Simulation summary

Formula  Case  Theory  Remark  Result
gas-phase reaction Zr(NMe2)2 → Zr(NMe2) + NMe2  -  PBE0-D3(BJ)  not checked against measurements; a ground state's spin is unsure  bond dissociation enthalpy at 298 K 377.4 kJ/mol; reaction entropy at 298 K and 1 bar 186 J/(mol K)
gas-phase reaction In(guan)3 → In(guan)2 + guan  guan: N,N'-diisopropyl-2-dimethylamidoguanidinato  PBE0-D3(BJ)  not checked against measurements  bond dissociation enthalpy at 298 K 319.4 kJ/mol; reaction entropy at 298 K and 1 bar 259 J/(mol K)
gas-phase reaction AlCl2(acac) → AlCl2 + acac  acac: acetylacetonato  PBE0-D3(BJ)  not checked against measurements  bond dissociation enthalpy at 298 K 569.2 kJ/mol; reaction entropy at 298 K and 1 bar 216 J/(mol K)
gas-phase reaction TeH(CF3) → TeH + CF3  -  PBE0-D3(BJ)  spin-orbit coupling is treated only roughly  bond dissociation enthalpy at 298 K 203.1 kJ/mol; reaction entropy at 298 K and 1 bar 144 J/(mol K)
gas-phase reaction Ir(CO)4 → Ir(CO)3 + CO  -  ωB97M(2)//PBE0-D3(BJ)  not checked against measurements  bond dissociation enthalpy at 298 K 129.2 kJ/mol
gas-phase reaction SiMe2Cl2 → SiMe2Cl + Cl  -  ωB97M-V//PBE0-D3(BJ)  -  bond dissociation enthalpy at 298 K 489.6 kJ/mol; Gibbs energy of reaction at 298 K and 1 bar 446 kJ/mol; Gibbs energy of reaction at 500 K and 1 bar 416 kJ/mol; Gibbs energy of reaction at 700 K and 1 bar 387 kJ/mol
gas-phase reaction PMe2F → PMe2 + F  -  r²SCAN-D4//PBE0-D3(BJ)  -  bond dissociation enthalpy at 298 K 487.6 kJ/mol
the gas-phase reaction BiMe → Bi + Me  -  ωB97M-V//PBE0-D3(BJ)  not checked against measurements  bond dissociation enthalpy at 298 K 170.1 kJ/mol; Gibbs energy of reaction at 298 K and 1 bar 137 kJ/mol; Gibbs energy of reaction at 500 K and 1 bar 115 kJ/mol; Gibbs energy of reaction at 700 K and 1 bar 92 kJ/mol
the gas-phase reaction SiF3(OSiH3) → SiF3 + OSiH3  -  PBE0-D3(BJ)  not checked against measurements  bond dissociation enthalpy at 298 K 571.6 kJ/mol; reaction entropy at 298 K and 1 bar 154 J/(mol K)
gas-phase reaction ZnH(NEt2) → ZnH + NEt2  -  ωB97M(2)//PBE0-D3(BJ)  not checked against measurements  bond dissociation enthalpy at 298 K 311.2 kJ/mol
gas-phase reaction HfCl3Br → HfCl2Br + Cl  -  CCSD(T)//PBE0-D3(BJ)  not checked against measurements  bond dissociation enthalpy at 298 K 500.9 kJ/mol
gas-phase reaction GeF3 → GeF2 + F  -  r²SCAN-D4//PBE0-D3(BJ)  -  bond dissociation enthalpy at 298 K 300.1 kJ/mol